The Fe(C) defect in 3C-SiC (neutral, Fe relaxed off-center, resembling a vacancy-interstitial pair) was studied in DFT-r2SCAN, where its distance of the iron atom from its nominal lattice position equals 1.16 Å.
Within DFT-r2SCAN, the Fe(Hf) defect in baddeleyite-type HfO2 (-1 charge state with 5 unpaired e⁻) is found to have a distance of the iron atom from its nominal lattice position of 0.10 Å.
Within DFT-r2SCAN, the Fe(B) defect in BN (space group F-43m) (net charge +1 e) is found to have a distance of the iron atom from its nominal lattice position of 0.00 Å.
The Fe(Ga) defect in GaN (charge q = 0, 2S = 5) was studied in DFT-r2SCAN, where its distance of the iron atom from its nominal lattice position equals 0.00 Å.